First-principles data

## PbSnCu4Te6 (space group #8)
r2SCAN meta-GGA results
volume: 29.2 Å³/atom

## SrBa3O4 (space group #221)
DFT-LDA results
volume: 19.3 Å³/atom

## In3Hg2Na3Te8 (space group #81), 1.5 GPa
r2SCAN meta-GGA results
volume: 35.8 Å³/atom

## PdTi5 (space group #123)
BEEF-vdW results
volume: 16.8 Å³/atom

## Ta2W2MoN5 (space group P3m1), +0.8% uniaxial strain along [0001]
DFT (PBEsol) results
volume: 10.3 Å³/atom

## PbIn2ZnCl6 (space group #146)
HSE06 hybrid DFT results
volume: 29.3 Å³/atom

## In2PSb (space group #160), 6 GPa
r2SCAN+SOC results
volume: 27.6 Å³/atom

## RuTiW4Ta4 (space group #2)
DFT (PBEsol) results
volume: 16.1 Å³/atom